LAK on r2SCAN geometries gives a Zn atom (bonded to 3 O; to 4 O without the defect; 2.48 Å from the defect) at an O vacancy holding two H (charge +2; as one H on metal and a hydroxyl; the missing O was bonded to 1 In, 1 Ga and 1 Zn; nearest metals In at 2.0 Å, Ga at 2.0 Å, Zn at 2.5 Å, Zn at 2.9 Å and Ga at 2.9 Å) in non-crystalline InGaZnO4 formed by cooling at 3 kelvin per picosecond (remark: such values missed their lab check; a learned potential made the glass) a ⁶⁷Zn quadrupole coupling C_Q (eQV_zz/h) of 59.6 MHz.